DFT results

According to r2SCAN+rVV10, CdCa2Sb2 in #36 has an average QTAIM atomic volume of Ca of 15.4 Å³, an average QTAIM atomic volume of Cd of 24.2 Å³ and an average QTAIM atomic volume of Sb of 45.7 Å³.

According to r²SCAN, Zn6CuNi2 in #164 has an average QTAIM atomic volume of Ni of 13.0 Å³, an average QTAIM atomic volume of Cu of 12.2 Å³ and an average QTAIM atomic volume of Zn of 12.4 Å³.

At the r²SCAN level, Co11Pr3B4 in #191 shows an average QTAIM atomic volume of Pr of 17.5 Å³, an average QTAIM atomic volume of Co of 12.3 Å³ and an average QTAIM atomic volume of B of 8.6 Å³.

According to r²SCAN, Pt4IrU in #216 has an average QTAIM atomic volume of U of 17.6 Å³, an average QTAIM atomic volume of Ir of 19.5 Å³ and an average QTAIM atomic volume of Pt of 16.5 Å³.

According to r²SCAN, HfCe2Na3S6 in #12 has an average QTAIM atomic volume of Na of 9.4 Å³, an average QTAIM atomic volume of Ce of 20.5 Å³, an average QTAIM atomic volume of Hf of 13.2 Å³ and an average QTAIM atomic volume of S of 32.3 Å³.

At the r2SCAN+rVV10 level, Sr2AgAu3Bi4 in P-4m2 shows an average QTAIM atomic volume of Sr of 21.7 Å³, an average QTAIM atomic volume of Ag of 22.9 Å³, an average QTAIM atomic volume of Au of 29.2 Å³ and an average QTAIM atomic volume of Bi of 30.5 Å³.

According to r²SCAN, Al3Cu12Ge in #123 has an average QTAIM atomic volume of Cu of 13.1 Å³, an average QTAIM atomic volume of Al of 7.2 Å³ and an average QTAIM atomic volume of Ge of 14.7 Å³.

At the r²SCAN level, Pt2PdMgO6 in #65 shows an average QTAIM atomic volume of Mg of 5.1 Å³, an average QTAIM atomic volume of Pd of 15.3 Å³, an average QTAIM atomic volume of Pt of 13.1 Å³ and an average QTAIM atomic volume of O of 10.8 Å³.

At the r2SCAN+rVV10 level, Er2Te5O13 in #2 shows an average QTAIM atomic volume of Er of 12.3 Å³, an average QTAIM atomic volume of Te of 17.5 Å³ and an average QTAIM atomic volume of O of 14.1 Å³.

At the r2SCAN+rVV10 level, Rb2LiAsI6 in I4 shows an average QTAIM atomic volume of Rb of 30.9 Å³, an average QTAIM atomic volume of Li of 4.2 Å³, an average QTAIM atomic volume of As of 18.3 Å³ and an average QTAIM atomic volume of I of 49.4 Å³.

According to r²SCAN, Nb4CaBaO12 in #123 has an average QTAIM atomic volume of Ba of 20.6 Å³, an average QTAIM atomic volume of Ca of 12.7 Å³, an average QTAIM atomic volume of Nb of 8.8 Å³ and an average QTAIM atomic volume of O of 14.6 Å³.

At the r2SCAN+rVV10 level, PmSCl in #14 shows an average QTAIM atomic volume of Pm of 18.2 Å³, an average QTAIM atomic volume of S of 29.9 Å³ and an average QTAIM atomic volume of Cl of 30.7 Å³.

At the r²SCAN level, Ag7Y2 in #63 shows an average QTAIM atomic volume of Y of 16.7 Å³ and an average QTAIM atomic volume of Ag of 20.9 Å³.

At the r2SCAN+rVV10 level, AgTl5Br2Cl4 in #38 shows an average QTAIM atomic volume of Tl of 32.4 Å³, an average QTAIM atomic volume of Ag of 21.9 Å³, an average QTAIM atomic volume of Br of 38.5 Å³ and an average QTAIM atomic volume of Cl of 30.1 Å³.

According to r2SCAN+rVV10, Bi2AuSr4 in #166 has an average QTAIM atomic volume of Sr of 22.7 Å³, an average QTAIM atomic volume of Au of 37.8 Å³ and an average QTAIM atomic volume of Bi of 60.4 Å³.

At the r²SCAN level, Sn4In3Ba2 in #64 shows an average QTAIM atomic volume of Ba of 28.8 Å³, an average QTAIM atomic volume of In of 27.0 Å³ and an average QTAIM atomic volume of Sn of 34.2 Å³.

At the r²SCAN level, AlNi4Sr2Ge3 in #115 shows an average QTAIM atomic volume of Sr of 17.1 Å³, an average QTAIM atomic volume of Ni of 17.2 Å³, an average QTAIM atomic volume of Al of 10.3 Å³ and an average QTAIM atomic volume of Ge of 19.8 Å³.

At the r²SCAN level, Cu4LaP2 in #166 shows an average QTAIM atomic volume of La of 21.2 Å³, an average QTAIM atomic volume of Cu of 12.0 Å³ and an average QTAIM atomic volume of P of 18.9 Å³.

At the r2SCAN+U+rVV10 level, W2Cs3Cl9 in #194 shows an average QTAIM atomic volume of Cs of 35.8 Å³, an average QTAIM atomic volume of W of 14.5 Å³ and an average QTAIM atomic volume of Cl of 29.8 Å³.

At the r2SCAN+U+rVV10 level, VNa2Br4 in #65 shows an average QTAIM atomic volume of Na of 9.2 Å³, an average QTAIM atomic volume of V of 12.7 Å³ and an average QTAIM atomic volume of Br of 38.7 Å³.

According to r²SCAN, BiAg3F6 in #14 has an average QTAIM atomic volume of Ag of 19.2 Å³, an average QTAIM atomic volume of Bi of 17.0 Å³ and an average QTAIM atomic volume of F of 14.1 Å³.

According to r2SCAN+rVV10, Ca3SrBr8 in #166 has an average QTAIM atomic volume of Sr of 19.2 Å³, an average QTAIM atomic volume of Ca of 13.9 Å³ and an average QTAIM atomic volume of Br of 41.5 Å³.

At the r2SCAN+rVV10 level, C15H12BrN3O in #4 shows an average QTAIM atomic volume of C of 10.2 Å³, an average QTAIM atomic volume of H of 6.1 Å³, an average QTAIM atomic volume of O of 18.1 Å³, an average QTAIM atomic volume of N of 14.7 Å³ and an average QTAIM atomic volume of Br of 34.5 Å³.

At the r²SCAN level, La2Cu3Ga5 in P-4m2 shows an average QTAIM atomic volume of La of 22.3 Å³, an average QTAIM atomic volume of Cu of 16.4 Å³ and an average QTAIM atomic volume of Ga of 18.7 Å³.

According to r²SCAN, Ga3ZnNi2La2 in #65 has an average QTAIM atomic volume of La of 22.6 Å³, an average QTAIM atomic volume of Ni of 16.2 Å³, an average QTAIM atomic volume of Zn of 16.1 Å³ and an average QTAIM atomic volume of Ga of 21.2 Å³.

At the r2SCAN+rVV10 level, Rb11O5Br in C2/m shows an average QTAIM atomic volume of Rb of 28.6 Å³, an average QTAIM atomic volume of O of 21.7 Å³ and an average QTAIM atomic volume of Br of 43.7 Å³.

At the r²SCAN level, USc2Na3Se6 in #12 shows an average QTAIM atomic volume of Na of 9.6 Å³, an average QTAIM atomic volume of Sc of 11.1 Å³, an average QTAIM atomic volume of U of 21.8 Å³ and an average QTAIM atomic volume of Se of 36.8 Å³.

According to r2SCAN+rVV10, C14H12B2F8N2O2 in #14 has an average QTAIM atomic volume of C of 9.1 Å³, an average QTAIM atomic volume of H of 5.4 Å³, an average QTAIM atomic volume of B of 1.0 Å³, an average QTAIM atomic volume of O of 17.1 Å³, an average QTAIM atomic volume of N of 10.9 Å³ and an average QTAIM atomic volume of F of 16.0 Å³.

At the r²SCAN level, IrMo3Zr2 in #194 shows an average QTAIM atomic volume of Zr of 14.3 Å³, an average QTAIM atomic volume of Mo of 18.2 Å³ and an average QTAIM atomic volume of Ir of 23.3 Å³.

At the r2SCAN+rVV10 level, KGdBeSe3 in Cmcm shows an average QTAIM atomic volume of K of 21.5 Å³, an average QTAIM atomic volume of Gd of 16.9 Å³, an average QTAIM atomic volume of Be of 2.7 Å³ and an average QTAIM atomic volume of Se of 38.6 Å³.

According to r²SCAN, GaPd4Sr2Si3 in #115 has an average QTAIM atomic volume of Sr of 17.4 Å³, an average QTAIM atomic volume of Pd of 21.6 Å³, an average QTAIM atomic volume of Ga of 15.9 Å³ and an average QTAIM atomic volume of Si of 17.0 Å³.

At the r²SCAN level, ZnRuP in #62 shows an average QTAIM atomic volume of Ru of 15.6 Å³, an average QTAIM atomic volume of Zn of 11.7 Å³ and an average QTAIM atomic volume of P of 14.8 Å³.